{"formula": "complexation equilibrium [Zn(H2O)6]²⁺ + C2H3O2⁻ ⇌ [Zn(C2H3O2)(H2O)5]⁺ + H2O in water", "case": "ligand, in any protonation state: acetate", "xc": "PBE0-D3(BJ)/SMD//B3LYP-D4 with no outer waters", "remark": "the same calculation in ωB97M-V/SMD missed its lab check; the method's mean absolute error on like measurements is 8.8 log units", "decadic logarithm of the complexation constant at 25 °C": 7.4}
{"formula": "amorphous InGaZnO4 (cooled at 3 K/ps)", "case": "O atom (bonded to 4 In and 1 Zn at 2.14 to 2.42 Å), defect-free, quenched sample 4", "xc": "r2SCAN meta-GGA", "remark": "such values missed their lab check; a learned potential made the glass", "NQCC C_Q for ¹⁷O [MHz]": -2.33, "asymmetry parameter of the nuclear quadrupole interaction": 0.83}
{"formula": "4H-SiC", "case": "Ta atom occupying a Si lattice site (Ta_Si), 4H polytype, charge +1, on the Si site with 4 C at 1.88 to 1.89 Å, atom: Si with 4 C at 1.88 to 1.90 Å, 3.2 Å from the defect", "xc": "HSE06 ΔSCF on r²SCAN geometries", "remark": "such values missed their lab check; the frozen core may make Si's shifts 10 to 20% too large", "Si 2p core-level shift relative to the same site in the perfect crystal [eV]": 0.48, "Si 2p BE shift referenced to the mean over Si sites in the pristine host [eV]": 0.50}
{"formula": "clean copper (111) surface", "case": "reaction TaCl5 → TaCl4* + Cl* at a full inhibitor layer of butanethiol (bound by BuSH → C4H9S* + ½ H2; 6.1 per nm²), less one molecule per cell,, A = 1.48 nm², P = 10 Pa", "xc": "transition-state theory on rev-vdW-DF2//r²SCAN+rVV10", "remark": "not checked against measurements; the product can fall back, so it assumes a further step that takes 1 s; with estimated vibrations", "log10 of the net rate per site in s⁻¹ at 250 °C, for this reaction in the absence of competing ones": -18.7, "log10 of the net rate per site in s⁻¹ at 400 °C, for this reaction in the absence of competing ones": -17.3, "log10 of the net rate per site in s⁻¹ at 550 °C, for this reaction in the absence of competing ones": -16.5}